Calculated properties

Formula & Space group & Case & Functional & Remark & Result \\
\hline
Al2SnSe & I-42d & +3% biaxial strain in the (110) plane & PET-MAD-S 1.6 (machine-learned potential) & - & volume per atom 27.9 Å^3/atom \\
Li$_{2}$BeSi (lithium beryllium silicide) & F$\bar{4}$3m & - & GGA-PBEsol & without LO-TO splitting & highest phonon wavenumber at q = 0 (without LO–TO splitting) 484 cm-1 \\